Calculated properties

Crystal & Symmetry & Functional & E$_{form}$ [eV/atom] \\
\hline
La$_2$Au$_4$GeSi$_3$ & P-4m2 & r2SCAN & -0.66 \\
Rb$_2$Ga$_2$Se$_3$ & C2/m & r2SCAN+rVV10 & -1.07 \\
Fe4Co & R-3m & r2SCAN & -0.10 \\
KNaCoO$_3$ & C2/c & r2SCAN+U & -1.42 \\
LiCu$_6$Al$_6$ & Immm & r2SCAN & -0.25 \\
Ir$_3$PdGa$_4$ & P4/mmm & r2SCAN & -0.44 \\
RbPb2PuO6 & R3 & r2SCAN & -1.85 \\
C24H28LiN8PrS4 & I-4 & r2SCAN+rVV10 & -0.18 \\
K3CeAc2Se6 & C2/m & r2SCAN+rVV10 & -2.07 \\
NbRuRhGa & I-4m2 & r2SCAN & -0.58 \\
CaAl$_3$ & R-3m & r2SCAN & -0.26 \\
LiY$_2$Si$_2$ & P4/mbm & r2SCAN & -0.71 \\
Hf$_2$Rh$_2$Sn & P4/mbm & r2SCAN & -0.81 \\
CaCu & Cmcm & r2SCAN & -0.11 \\
MgMnPt$_2$ & Cmmm & r2SCAN & -0.82 \\
AgCuF4 & P21/c & r2SCAN+U & -1.59 \\
YZn$_2$Al$_2$ & I4/mmm & r2SCAN & -0.47 \\
Ba$_2$Ir$_4$Sn$_3$Sb & P-4m2 & r2SCAN & -0.51 \\
Pt2PTe2 & P63/mmc & r2SCAN+rVV10 & -0.28 \\
TaTe$_2$Cl$_2$ & C2/m & r2SCAN+rVV10 & -0.85 \\
C$_{22}$H$_{32}$N$_{12}$O$_{10}$Zn & P-1 & r2SCAN+rVV10 & -0.37 \\
Ca2ScHfSb4 & P2/m & r2SCAN+rVV10 & -0.99 \\
Ti4SbAs2P & P-3m1 & r2SCAN & -0.95 \\
AgCo$_2$F$_{12}$ & P-1 & r2SCAN+U+rVV10 & -1.39 \\